Compound; Space group; Case; Functional; Remark; E_surf [J/m2]
intermetallic ReFe3; #194; (0001) facet, t_film = 10.0 Å; r²SCAN; doubtful; 3.3
mercury zinc sulfide HgZn3S4; #8; (010) facet, t_film = 7.9 Å; PBEsol+D3(BJ); doubtful: it includes the strain energy of another functional's geometry; 0.7
lithium indium selenide LiInSe2; #33; (010) facet, t_film = 8.4 Å; GGA-PBEsol; -; 0.4
indium aluminum oxide InAlO3; #194; (10-10) facet, t_film = 5.6 Å; MACE-MPA-0+D3(BJ) (machine-learned potential); -; 1.1
intermetallic NiCu4Al5; #8; (010) facet, t_film = 6.1 Å; r²SCAN; -; 1.6
tetragonal WSi2; I4/mmm; (001) surface, 7.8 Å film; rev-vdW-DF2; -; 2.6
tantalum tungsten carbide TaWC2; #12; (010) facet, t_film = 4.7 Å; GGA-PBEsol; -; 3.2
In5As2Sb3; #160; (11-20) facet, t_film = 4.5 Å; GGA-PBEsol; -; 0.4
CoFe; Cmmm; (100) surface, 7.0 Å film; MEAM (force field); -; 2.5
α-PbO2; Pbcn; (100) surface, 7.6 Å film; r²SCAN; -; 1.3
intermetallic Ni2Au; #12; (100) facet, t_film = 13.1 Å; MACE-MPA-0 (machine-learned potential); -; 0.9
AlTlPAs; #156; (11-20) facet, t_film = 10.3 Å; PBE+D3; doubtful: it includes the strain energy of another functional's geometry; 0.5